Computed values

r²SCAN+rVV10 gives a free-standing (111) film of 5 cation layers cut from polar orthorhombic (Pca21) Hf0.5Zr0.5O2 (polar axis c, Hf and Zr in alternate planes, at -1.5% biaxial strain, with 1 × (OH⁻ added on the positive face and H⁺ added on the negative face) per 44 Å² cell) (remark: not checked against measurements) a mean bond length in cation plane 1 from the P+ surface of 2.132 Å, a mean bond length in cation plane 2 from the P+ surface of 2.129 Å, a mean bond length in cation plane 3 from the P+ surface of 2.130 Å, a mean bond length in cation plane 4 from the P+ surface of 2.129 Å and a mean bond length in cation plane 5 from the P+ surface of 2.109 Å.

r²SCAN+rVV10 gives a polar o-phase (Pca21) ZrO<sub>2</sub> (110) film with 8 layers of metal ions and vacuum on both sides (top and bottom surfaces each with 2 adsorbed H<sub>2</sub>O per 37 Å² cell, polar direction c) (remark: not checked against measurements) an average bond length in cation layer 1 from the surface (averaged over both surfaces) of 2.107 Å, an average bond length in cation layer 2 from the surface (averaged over both surfaces) of 2.134 Å, an average bond length in cation layer 3 from the surface (averaged over both surfaces) of 2.146 Å and an average bond length in cation layer 4 from the surface (averaged over both surfaces) of 2.145 Å.

r²SCAN+rVV10 predicts that a T-phase (P42/nmc) HfO<sub>2</sub> (001) film with 6 layers of metal ions and vacuum on both sides (planes indexed in a 3.6 Å × 3.6 Å × 5.2 Å cell, peroxide-type O adatom coverage of 1 per 25 Å² cell on each face) (remark: not checked against measurements; it may have no barrier to the lower form; only metastable) has an average bond distance in metal layer 1 counting from the face with the higher vacuum energy of 2.109 Å, an average bond distance in metal layer 2 counting from the face with the higher vacuum energy of 2.125 Å, an average bond distance in metal layer 3 counting from the face with the higher vacuum energy of 2.133 Å, an average bond distance in metal layer 4 counting from the face with the higher vacuum energy of 2.132 Å, an average bond distance in metal layer 5 counting from the face with the higher vacuum energy of 2.121 Å and an average bond distance in metal layer 6 counting from the face with the higher vacuum energy of 2.101 Å.

r²SCAN+rVV10 predicts that an unsupported (100) slab of rutile TiO<sub>2</sub> (space group P42/mnm) containing 6 cation layers (2×2 surface unit cell, area 54 Å², H<sub>2</sub>O adsorbed on both sides, 1 on each) (remark: not checked against measurements) has an average bond length in cation layer 1 from the surface (averaged over both surfaces) of 1.898 Å, an average bond length in cation layer 2 from the surface (averaged over both surfaces) of 1.940 Å and an average bond length in cation layer 3 from the surface (averaged over both surfaces) of 1.949 Å.